Computed values

| compound | space group | case | functional | remark | isotropic ¹⁷⁷Hf hyperfine coupling a [MHz] | axial ¹⁷⁷Hf hyperfine coupling b (A∥ = a + 2b) [MHz] |
|---|---|---|---|---|---|---|
| monoclinic HfO2 | P21/c | Ba on Hf's site next to S on O's site, charge -1, spin 1/2, on the O site with 3 Hf at a mean 2.08 Å, about C1 symmetry, nucleus: Hf with 7 O at 2.05 to 2.29 Å, 3.39 Å from the atom with the most spin | DD-PBE0 on HSE06 geometries | this charge is never the stable one; the isotropic part lacks core polarization | -9.05 | -0.33 |